Calculated properties

We ran DFT (r2SCAN) on Ni4Y3 in Immm and found that its optical absorption per unit volume of a small spherical particle in water between 400 and 700 nm is 15 μm²/μm³ and its optical absorption per unit volume of a small spherical particle in water between 700 and 1350 nm is 4.8 μm²/μm³.